[DFT-PBE] CuInSn2P4 (space group I-4) (remark: doubtful: the gap is so narrow that the bands may be inverted): effective mass of electrons = 0.03 m_0
[rev-vdW-DF2] WMoSTe3 (space group P3m1), -2.4% biaxial strain in the (0001) plane: effective mass of electrons = 0.47 m_0
[DFT-PBE] Ga3ScO6 (space group Cm): effective mass of electrons = 0.29 m_0
[DFT-PBEsol] LaBiAl2O6 (space group P4_2/mcm), at a pressure of 16 GPa: effective mass of electrons = 0.45 m_0
[AM05] La2TaNbO8 (space group P2): effective mass of electrons = 2.24 m_0
[PBE+D4] NaAlTe2 (space group I4/mcm), uniaxial ε_[100] = +4.5%, ε_⊥ = 0: effective mass of electrons = 0.29 m_0
[DFT-PBE] LuIn2AlO6 (space group R3): effective mass of electrons = 0.28 m_0
[DFT (r2SCAN)] half-Heusler HfNiSi, -1.5% biaxial strain parallel to (001) (remark: doubtful): effective mass of electrons = 0.68 m_0
[WC] Sr2ScNbO6 (space group I4/mmm): effective mass of electrons = 0.57 m_0
[DFT (LDA)] ordered Zr0.5Ti0.5O2 (space group Pmn2_1), -2% biaxial strain parallel to (001): effective mass of electrons = 3.17 m_0
[DFT-PBE] SnSiO4 (space group P-421m), +1.5% biaxial strain in the (001) plane, other dimensions held: effective mass of electrons = 0.25 m_0
[DFT (r2SCAN)] spinel CdY2Se4 (space group Fd-3m), +1.5% [110]/[001] shear strain: effective mass of electrons = 0.20 m_0